Calculated properties

CrPt₄Ni₃ in #139, -3.6% uniaxial strain along [001] / r2SCAN meta-GGA / electronic density of states near the Fermi level (within about 0.2 eV) 0.997 states/eV per atom / spin polarization near the Fermi level -35.28 % / maximum local spin moment 2.857 Bohr magnetons
Mo₅W₄Al in #123 / rVV10 / electronic density of states near the Fermi level (within about 0.2 eV) 0.712 states/eV per atom
Sn₂VSe₅Te in #156 / rev-vdW-DF2 / electronic density of states near the Fermi level (within about 0.2 eV) 0.561 states/eV per atom / spin polarization near the Fermi level 54.43 % / maximum local spin moment 1.473 Bohr magnetons
NbRu₂Cu in #123 / LAK / electronic density of states near the Fermi level (within about 0.2 eV) 0.874 states/eV per atom / mean carrier speed at the Fermi energy 3.628 10⁵ m/s